Simulation summary

[rVV10] WSSe (Pnma, orthorhombic), 2D form, 2 layers: energy of cleavage = 0.47 J/m2
[PBEsol] CuAg₆ (R3̄m, rhombohedral), neutral Cu self-interstitial (Cuᵢ), 28-atom cell: D(E) averaged from about 0.4 eV below to about 0.4 eV above EF = 0.260 states/eV per atom
[PBEsol] (0 0 1)-oriented TaWAs₃ surface (C2/m, monoclinic), 8.0 Å film: D(E) averaged from about 0.2 eV below to about 0.2 eV above EF = 0.520 states/eV per atom
[PET-OMAD-S (machine-learned potential)] Sn₂GeTeSe₃ (Cm, monoclinic): transverse acoustic velocity vT in polycrystalline form = 1.705 km/s, ΘD (elastic) = 191.8 K
[TASK] (112̄0)-oriented Be₂LiNaAs₂ surface (P3̄m1, trigonal), 9.5 Å film: electron affinity χ = 2.32 eV
[PBEsol+DMFT] (1 0 0)-oriented NiPd₂ surface (I4/mmm, tetragonal), 5.4 Å film: computed band gap Eg = 0.00 eV
[HSE06] Zn₃HgS₃Se (R3m, rhombohedral), neutral missing Se atom (v_Se) (next to 4 Zn), 48-atom cell: computed largest gap near EF = 1.581 eV, computed energy of the lowest unoccupied state relative to the highest occupied state = 1.581 eV
[vdW-DF-C09] Pt₂Ir₃La (P6/mmm, hexagonal), Ba atom occupying a La lattice site (Ba_La), 1 in 6: D(E) averaged from about 0.4 eV below to about 0.4 eV above EF = 0.894 states/eV per atom
[HSE06] Ti₃Ta₂Zr₃Si₈ (Pm, monoclinic), neutral missing Zr atom (v_Zr) (site 2 of 3), 32-atom cell: D(E) averaged from about 0.4 eV below to about 0.4 eV above EF = 0.333 states/eV per atom
[r2SCAN] Rh₂BaSb (R3̄m, rhombohedral): D(E) averaged from about 0.2 eV below to about 0.2 eV above EF = 0.403 states/eV per atom, mean carrier speed at the Fermi energy = 4.308 10⁵ m/s
[PBEsol] LaPd2GeSb (P4/nmm), (110) surface, 6.7 Å film: workfunction = 4.09 eV
[PET-OMat-S (machine-learned potential)] NbTa₂Sb (P4₂/mmc, tetragonal), Ti atom occupying a Nb lattice site (Ti_Nb), 1 in 8: substitutional energy = -0.26 eV
[r2SCAN] A15 Nb₃Si, Pd atom occupying a Nb lattice site (Pd_Nb), 1 in 24: a = 5.088 angstrom, ⟨d⟩ from the doped site to its 14 NNs = 2.976 angstrom, ΔV/V (per-atom volumes) = -0.583 %
[HSE06] Mo₃NbTi₂N₆ (R3, rhombohedral), As atom occupying a N lattice site (As_N) (site 1 of 2), 1 in 24: D(E) averaged from about 0.4 eV below to about 0.4 eV above EF = 0.250 states/eV per atom
[MS1] HfTi2Al2, (100) film, about 7 Å thick (on the ordered crystal's own axes), with Mg for the outermost Al (remark: doubtful): D(E) averaged from about 0.2 eV below to about 0.2 eV above EF = 0.950 states/eV per atom
[PBEsol] ZnHf₅ (Cmmm, orthorhombic), Zr atom occupying a Hf lattice site (Zr_Hf) (site 1 of 3), 1 in 30: D(E) averaged from about 0.4 eV below to about 0.4 eV above EF = 1.014 states/eV per atom